Computed values

| compound | symmetry | system | theory | result |
|---|---|---|---|---|
| quartz (silicon dioxide) | P3221, #154 | vacancy-fluorine pair (VSi–FO), charge state 0, C1 symmetry | HSE06 at r2SCAN's lattice | F–Si bond length at the defect 1.564 Å; bond length r(O–O) in the defect center 1.443 Å |
| Si (silicon) | - | fluorine-carbon pair (F_i–C_i), Cs-symmetric defect, net charge 0 | RPBE at r2SCAN's lattice | defect bond length d_F-Si from a single-k-point calculation in the 64-site supercell 1.684 Å; mean bond length d_C–Si from the defect C to its 2 nearest Si atoms (64-atom host supercell, 1×1×1 k-mesh) 1.818 Å |
| 4H-SiC | P63mc | F on C's site next to a vacancy of Si, 4H polytype, charge -3, C1 symmetry | RPBE at r2SCAN's lattice | F–Si bond length at the defect 1.648 Å |